O impurity on an interstitial site at the 35.4° Σ27 (1 -4 1)/(-11 -4 5) asymmetric boundary in bcc Mo, site ranked 64 of 87 from the most stable by a learned potential, 0.79 solute atoms per nm²; RPBE (remark: not checked against measurements; the solute changed the boundary's structure); solute segregation energy with respect to the most stable solute site in bulk Mo (negative for attraction): -1.35 eV